Computed values

## all-amorphous HfO2-on-InGaZn4O7 stack, Zn atom (bonded to 4 O at 1.95 to 2.06 Å; 3.2 Å from the defect's centre; 1.8 Å into the amorphous InGaZn4O7 from the interface) at an O vacancy with added 2 H (charge +4; 1.2 Å into the amorphous InGaZn4O7 from the interface) in a stack
DFT-HSE06 results
remark: one small model of the interface; includes a wider rearrangement of the stack; the passivant doesn't stay bonded at the defect
intrinsic-atomic-orbital (IAO) charge of Zn (ground state): 1.49 e

## all-amorphous Al2O3-on-In3GaZn2O8 stack, Zn atom (bonded to 3 O at 1.94 to 2.00 Å and 1 In at 2.75 Å; 2.1 Å from the defect's centre; 1.5 Å into the amorphous In3GaZn2O8 from the interface) at an O vacancy with added 2 H (charge +2; 2.0 Å into the amorphous In3GaZn2O8 from the interface) in a stack
DFT-HSE06 results
remark: one small model of the interface; includes a wider rearrangement of the stack; the passivant doesn't stay bonded at the defect
intrinsic-atomic-orbital (IAO) charge of Zn (ground state): 1.45 e

## amorphous Al2O3 on amorphous InGaZn4O7, Zn atom (bonded to 3 O at 1.93 to 2.00 Å; 0.2 Å into the amorphous InGaZn4O7 from the interface) in a stack
DFT-HSE06 results
remark: one small model of the interface
intrinsic-atomic-orbital (IAO) charge of Zn (ground state): 1.52 e

## all-amorphous HfO2-on-InGaZnO4 stack, Zn atom (bonded to 4 O at 1.88 to 2.16 Å; 6.1 Å into the amorphous InGaZnO4 from the interface) in a stack
DFT-HSE06 results
remark: one small model of the interface
intrinsic-atomic-orbital (IAO) charge of Zn (ground state): 1.50 e

## SiO2 on InGaZnO4 (both amorphous, model 2), Zn atom (bonded to 5 O at 1.96 to 2.21 Å; 5.1 Å into the amorphous InGaZnO4 from the interface) in a stack
DFT-HSE06 results
remark: one small model of the interface
intrinsic-atomic-orbital (IAO) charge of Zn (ground state): 1.54 e

## amorphous HfO2 on amorphous InGa3Zn2O8, Zn atom (bonded to 1 F at 1.96 Å and 3 O at 2.02 to 2.04 Å; bonded to the added F; 2.3 Å into the amorphous InGa3Zn2O8 from the interface) at an O vacancy with added F (charge +1; 0.8 Å into the amorphous InGa3Zn2O8 from the interface) in a stack
DFT-HSE06 results
remark: one small model of the interface; includes a wider rearrangement of the stack
intrinsic-atomic-orbital (IAO) charge of Zn (ground state): 1.56 e

## all-amorphous Al2O3-on-InGaZnO4 stack, Zn atom (bonded to 5 O at 2.03 to 2.30 Å; 7.1 Å into the amorphous InGaZnO4 from the interface) in a stack
DFT-HSE06 results
remark: one small model of the interface
intrinsic-atomic-orbital (IAO) charge of Zn (ground state): 1.52 e